DFT results

Formula  Space group  Method  Remark  Energy of mixing ΔE<sub>mix</sub> (reference states: BeCdGeO<sub>4</sub> and BeCdGeS<sub>4</sub>, both in space group I-4) [meV atom⁻¹]
BeCdGeS2O2  C2  r²SCAN+D3(BJ)  doubtful: it includes the strain energy of another functional's geometry  35.61